When the point defect Br_{C} in B₄C in #8 (at the 2a Wyckoff position with 4 B nearest neighbours, average distance 1.56 Å) is calculated with HSE06 hybrid DFT (remark: this charge state isn't settled), the distance from the Br atom to its nearest neighbour, B (charge +3) is 1.93 Å, the displacement of the Br atom from the lattice site (charge +3) is 0.42 Å, the distance from the Br atom to its nearest neighbour, B (charge +2) is 1.93 Å, the displacement of the Br atom from the lattice site (charge +2) is 0.43 Å, the distance from the Br atom to its nearest neighbour, B (charge 0) is 1.92 Å and the displacement of the Br atom from the lattice site (charge 0) is 0.40 Å.